Calculated properties

porous organosilicate glass (SiCOH) with two methyl groups to three Si (modelled as Si27C18O45H54), reaction Si-O + CH3OH → Si-OCH3 + H-O of one molecule with one Si-O bond, at one 1.62 Å bond picked as typical, with the attacked Si bonded to 3 O and 1 C, and the leaving O to 2 Si at an angle of 150° to the bond / r2SCAN+rVV10 (remark: not checked against measurements; the glass is a bond-switching model) / E(pre-reaction complex) − E(empty glass) − E(free molecule): -0.39 eV
CoSi2 [Fm-3m], randomly placed Sn atoms on Si sites, c = 12.1/100 per lattice site, or 18% relative to Si sites only / LDA on PBEsol geometries / density of states at the Fermi level: 0.36 states/(eV atom)
a single Zn adatom on Si(100)-(2×1), with one H on each dimer atom / r2SCAN+rVV10 (remark: this method missed its lab check on metal adatoms) / E_ad, free-atom reference (negative for exothermic adsorption): -0.272 eV
the reaction Pt(PF3)* → Pt* + PF3* on Pt(111) / harmonic transition-state theory on r2SCAN+rVV10//rev-vdW-DF2 (remark: the same calculation in rev-vdW-DF2 missed its lab check on barriers) / base-10 logarithm of the forward reaction rate constant in s⁻¹ at 200 °C: 7.7 / base-10 logarithm of the forward reaction rate constant in s⁻¹ at 300 °C: 8.6 / base-10 logarithm of the forward reaction rate constant in s⁻¹ at 400 °C: 9.1 / log10 of the reverse reaction rate per site in s⁻¹ at unit coverages and 300 °C: 9.4
α-cristobalite SiO2(101) slab with 4.9 single Si–OH groups per square nanometer of surface, reaction O-SiMe2Cl* + H2O → O-SiMe2(OH)* + HCl (co-reactant's ligand exchange; following O-H* + SiMe2Cl2 → O-SiMe2Cl* + HCl; the grafted Si is bonded to one O of the surface), cell area 1.63 nm² / r2SCAN+rVV10 / position of the slab's highest filled level on the vacuum scale following the reaction and release of any volatile product: -7.67 eV / slab LUMO energy relative to vacuum after the reaction step (any gaseous product removed): -1.39 eV / Δμ_z per cell (z outward, surface after the step minus surface before, any gaseous product removed): -0.11 e Å
Mo(CO)6 adsorbed on bare Ta(110), coverage 0.81 per nm², intact / r2SCAN+rVV10 / surface deformation energy: 0.34 eV / adsorbate strain energy (distortion/interaction analysis): 13.54 eV / interaction energy of the strained adsorbate and surface in the distortion/interaction analysis: -24.25 eV / non-local dispersion part of the adsorption energy: -1.16 eV
m-ZrO2, Cu at the Zr position, total magnetic moment 2 μB for q = +1 and 1 μB for q = 0 / DD-r2SCAN (remark: the same atoms are lower as another defect; the host also self-traps holes; such values missed their lab check) / vertical valence-band-to-defect transition energy, initial charge +1: 2.01 eV
wurtzite AlN with Mg on 8.33% of the cation sites and Ge on 8.33% of the cation sites, stress-free, one quasi-random Al40Mg4Ge4N48 cell, lowest unconstrained path found for polarization reversal in 48 formula units / r²SCAN (remark: not checked against measurements) / ferroelectric switching barrier: 85.0 meV per formula unit